DFT results

According to r²SCAN+rVV10, Hf4RhIn in P4/mmm (remark: doubtful: it includes the strain energy of another functional's geometry) has a ΔH_f of -0.45 eV/atom.
At the r²SCAN level, V₄Mo₂N₃ in No. 5 shows a ΔH_f of -0.83 eV/atom.
At the PET-MAD-S 1.6+D3(BJ) (machine-learned potential) level, Ga4TeSeS2 in R3m shows a lowest zone-centre optic mode frequency (negative when imaginary) of 20.92 cm^-1.
At the r²SCAN level, NaMgP in No. 129 shows a length of lattice vector a of 4.292 Å, a lattice parameter c of 6.887 Å, a crystal density of 2.049 g/cm3 and a ⟨d_NN⟩ of 2.690 Å.
According to PET-OMAD-S (machine-learned potential), Nb₈Ni₃Ru in No. 12 has a lowest zone-centre optic mode frequency (negative when imaginary) of 72.23 cm^-1.
At the PET-OMat-S (machine-learned potential) level, TiNbSnC in P-6m2 shows an average volume per atom of 15.5 A^3/atom.
According to HSE, Rb₂PdTe₂ in No. 71 has a calculated energy band gap of 1.11 eV.
According to PET-OMat-S+D3(BJ) (machine-learned potential), In3Ga2Al2Sb7 in R3m has an average volume per atom of 31.5 A^3/atom.